Computed values

[r2SCAN ΔSCF on HSE06 geometries] SiO2 on Si0.75Ge0.25(110) pseudomorphic to Si, Si atom (bonded to 1 H at 1.48 Å, 2 Si at 2.34 Å and 1 Ge at 2.35 Å; 0.9 Å into the Si0.75Ge0.25 from the interface) in a stack (remark: atoms' shifts narrowly missed their lab check; one small model of the interface; the frozen core made Si's shifts 12% too large in test molecules): ΔBE(Si 2p) vs. the Si0.75Ge0.25 interior mean = -0.22 eV